First-principles data

| Formula | Symmetry | Theory | Result |
|---|---|---|---|
| V6C2N | P-31m | DFT (r2SCAN) | V–N nearest-neighbor distance 2.00 Å; V–C nearest-neighbor distance 2.01 Å |
| IrBa2N | I-42d | r²SCAN+rVV10 | Ir–N nearest-neighbor distance 1.89 Å; Ba–N nearest-neighbor distance 2.89 Å |
| In5Mg2Ca | I4/mmm | DFT (r2SCAN) | Mg–In nearest-neighbor distance 3.11 Å; Ca–In nearest-neighbor distance 3.28 Å |
| IrNi2Co | P2/m | DFT (r2SCAN) | Co–Ir nearest-neighbor distance 2.54 Å; shortest Ni–Ni bond length 2.54 Å |